We ran PET-OMat-S (machine-learned potential) on GdFe2B2 (I4/mmm) and found that its cell volume per atom is 12.5 Å³ per atom.